Relaxed structures from a DFT study of the reaction Sc(Me-amd)3* → Sc(Me-amd)2* + Me-amd* on Al/Sc-terminated Al3Sc(111) precovered with 6.9 CH3 per nm²

They can include metastable forms and reference structures, such as a clean host or a free molecule. Learned potentials proposed many of the starting structures, and made any amorphous part.

A slab (Al84C14H42Sc28), relaxed in rev-vdW-DF2 with the first 56 atoms held:
168
Lattice="15.3199 0 0 -7.66 13.2674 0 0 0 30" pbc="T T F"
Sc 0 0 6
Al 7.66 0 6
Al 2.736 0.948 6
Al 10.396 0.948 6
Sc 5.471 1.895 6
Al 13.131 1.895 6
Al 0.547 2.843 6
Al 8.207 2.843 6
Al 3.283 3.791 6
Sc 10.943 3.791 6
Al -1.641 4.738 6
Al 6.019 4.738 6
Sc 1.094 5.686 6
Al 8.754 5.686 6
Al -3.83 6.634 6
Al 3.83 6.634 6
Al -1.094 7.581 6
Sc 6.566 7.581 6
Al 1.641 8.529 6
Al 9.301 8.529 6
Sc -3.283 9.477 6
Al 4.377 9.477 6
Al -0.547 10.424 6
Al 7.113 10.424 6
Al -5.471 11.372 6
Sc 2.189 11.372 6
Al -2.736 12.32 6
Al 4.924 12.32 6
Al 6.019 0.316 8.364
Al 13.678 0.316 8.364
Al 1.094 1.264 8.364
Sc 8.754 1.264 8.364
Al 3.83 2.211 8.364
Al 11.49 2.211 8.364
Sc -1.094 3.159 8.364
Al 6.566 3.159 8.364
Al 1.641 4.107 8.364
Al 9.301 4.107 8.364
Sc 4.377 5.054 8.364
Al 12.037 5.054 8.364
Al -0.547 6.002 8.364
Al 7.113 6.002 8.364
Al 2.189 6.95 8.364
Sc 9.848 6.95 8.364
Al -2.736 7.897 8.364
Al 4.924 7.897 8.364
Sc 0 8.845 8.364
Al 7.66 8.845 8.364
Al -4.924 9.793 8.364
Al 2.736 9.793 8.364
Al -2.189 10.74 8.364
Sc 5.471 10.74 8.364
Al 0.547 11.688 8.364
Al 8.207 11.688 8.364
Sc -4.377 12.636 8.364
Al 3.283 12.636 8.364
Al 4.362 0.641 10.738
Al 7.085 1.588 10.73
Sc 2.191 2.52 10.747
Al 4.927 3.498 10.731
Al -0.006 4.422 10.744
Sc 7.649 4.421 10.704
Al 2.739 5.368 10.707
Al 5.415 6.272 10.746
Al 0.583 7.286 10.695
Al 8.187 7.253 10.671
Sc 3.301 8.205 10.673
Al 6.01 9.153 10.698
Sc 8.774 10.083 10.744
Al 3.835 11.019 10.732
Al -6.044 12.923 10.742
Al 1.678 12.952 10.74
Sc 12.051 0.616 10.824
Al -0.519 1.558 10.788
Al 9.843 2.554 10.761
Al 12.555 3.456 10.761
Al 10.413 5.361 10.766
Sc -2.163 6.334 10.798
Al -4.398 8.212 10.799
Al -1.658 9.149 10.766
Al 1.112 10.106 10.762
Al -3.8 11.012 10.755
Sc -1.088 12.013 10.759
Al 6.562 11.987 10.784
Al 7.561 0.154 13.021
Al 3.279 3.961 13.044
Sc 1.089 5.7 13.043
Al 8.657 5.829 12.951
Sc 6.508 7.567 12.996
Al 7.047 10.259 12.979
Al 2.872 0.942 13.06
Al 10.296 0.865 13.087
Sc 5.464 1.943 13.103
Al 13.089 2.017 13.114
Al 8.232 2.949 13.127
Al -1.489 4.758 13.056
Al 11.429 6.516 13.094
Al -1.045 7.75 13.12
Al 1.681 8.451 13.057
Al -0.401 10.473 13.059
Sc 2.197 11.385 13.144
Al -5.527 11.465 13.059
Al -2.804 12.191 13.055
Al 0.617 2.747 13.153
Sc 10.922 3.799 13.22
Al 5.964 4.761 13.209
Sc -3.309 9.433 13.244
Al 4.347 9.463 13.18
Al 5.018 12.211 13.175
Sc 7.659 13.248 13.22
Al 3.826 6.657 13.268
Al 9.271 8.503 13.264
C 6.785 0.778 14.908
C 3.626 1.626 14.922
C -0.464 5.273 14.903
C 0.515 10.828 14.945
C 11.204 5.684 15.018
C -2.851 11.415 15.005
C -6.224 11.92 14.986
C 2.636 13.174 14.973
H 6.572 1.845 15.135
C 0.314 1.912 15.051
C 12.491 2.509 15.067
C 8.908 3.321 15.056
H 0.144 6.195 15.06
C -1.658 8.207 15.07
C 10.132 8.763 15.143
C 5.783 12.312 15.104
H -0.344 1.046 15.249
H 4.612 2.048 15.196
H 2.933 2.419 15.243
H 1.57 10.559 15.175
H 3.014 12.153 15.199
H -3.506 10.592 15.338
H -6.54 12.917 15.332
H 6.048 0.166 15.438
H 7.736 0.634 15.44
H 11.444 2.639 15.388
H 9.9 3.677 15.367
H 0.077 4.459 15.404
H 11.664 4.759 15.398
H 10.183 5.752 15.42
H -4.121 8.68 15.414
H -2.108 9.151 15.409
H 8.416 11.176 15.427
H 5.608 11.276 15.438
H 6.823 12.511 15.399
H 11.048 0.547 15.451
H -0.252 2.71 15.548
H 13.085 3.303 15.538
H 8.208 4.078 15.453
H -1.36 5.473 15.508
H -3.549 6.468 15.538
H -0.636 8.243 15.483
H -0.025 10.027 15.466
H -1.878 11.278 15.493
H -5.255 11.803 15.493
H 0.279 11.758 15.48
H -3.317 12.292 15.483
H 9.378 0.034 15.56
H 3.491 0.776 15.614
H 12.791 1.575 15.567
H 1.225 1.758 15.641
H 8.762 2.391 15.624
H -2.163 7.402 15.613
H 9.688 7.867 15.605
H 9.725 9.629 15.677
H 5.171 12.971 15.734
